With perturbation theory (r2SCAN), we obtain for stannite CuZn₂GaSe₄ an electronic permittivity, as AMSET was given it of 7.6.